Simulation summary

Q: What does r²SCAN give for a C interstitial (C_i) in Ga12Pt7Sr2 (P-6)?
A: The binding energy of a single interstitial C atom is -2.27 eV, the lattice volume expansion due to a single carbon interstitial is 10.8 Å³ and the net cell magnetic moment change ΔM for one added C atom is 0.00 μ_B.

Task: estimate the r2SCAN+rVV10 result for α-BaHfP2O8.
Answer: magnetic moment per atom 0.00 Bohr magnetons per atom

Task: estimate the r2SCAN+rVV10 result for MoInO4 (Cmmm).
Answer: calculated energy gap 0.67 eV

Task: estimate the r²SCAN result for MnPdAs (P-62m).
Answer: formation energy per atom -0.43 eV/atom